Calculated properties

Sr2CaPt2 (P4/mbm)
functional: DFT (r2SCAN)
elastic stiffness C11: 79.2 GPa
elastic stiffness C12: 38.2 GPa
elastic stiffness C13: 36.5 GPa
elastic stiffness C33: 75.5 GPa
elastic stiffness C44: 32.4 GPa
elastic stiffness C66: 29.2 GPa

C5H6Br2N2 (Cmce, #64)
functional: r²SCAN+rVV10
elastic stiffness C11: 20.5 GPa
elastic stiffness C12: 3.8 GPa
elastic stiffness C13: 2.3 GPa
elastic stiffness C22: 46.7 GPa
elastic stiffness C23: 18.8 GPa
elastic stiffness C33: 34.2 GPa

In2Pt3Mg2 (R-3m, #166)
functional: DFT (r2SCAN)
elastic stiffness C11: 203 GPa
elastic stiffness C12: 115 GPa
elastic stiffness C13: 74.7 GPa
elastic stiffness C33: 163 GPa
elastic stiffness C44: 49.9 GPa
elastic stiffness C14: -3.9 GPa

Mn2EuP2 (P-3m1, #164)
functional: DFT (r2SCAN)
elastic stiffness C11: 122 GPa
elastic stiffness C12: 32.2 GPa
elastic stiffness C13: 27.4 GPa
elastic stiffness C33: 129 GPa
elastic stiffness C44: 57.1 GPa
elastic stiffness C14: 10.6 GPa

C2H6FeO6 (P21/c, #14)
functional: r²SCAN+U+rVV10
elastic stiffness C44: 15.7 GPa
elastic stiffness C55: 12.9 GPa
elastic stiffness C66: 11.4 GPa
elastic stiffness C15: -6.8 GPa
elastic stiffness C25: -2.7 GPa
elastic stiffness C35: 1.4 GPa

BaBS3 (P1)
functional: r²SCAN+rVV10
elastic stiffness C44: 11.2 GPa
elastic stiffness C55: 14.7 GPa
elastic stiffness C66: 17.5 GPa
elastic stiffness C14: 2.6 GPa
elastic stiffness C15: -6.5 GPa
elastic stiffness C16: 0.4 GPa

SnGaIrCa (Amm2, #38)
functional: DFT (r2SCAN)
elastic stiffness C11: 115 GPa
elastic stiffness C12: 89.1 GPa
elastic stiffness C13: 39.6 GPa
elastic stiffness C22: 162 GPa
elastic stiffness C23: 45.3 GPa
elastic stiffness C33: 94.6 GPa

RuCoBaO5 (P-1, #2)
functional: r²SCAN+U
elastic stiffness C24: 16.5 GPa
elastic stiffness C25: 24.8 GPa
elastic stiffness C26: -19.6 GPa
elastic stiffness C34: -45.0 GPa
elastic stiffness C35: 16.0 GPa
elastic stiffness C36: -11.0 GPa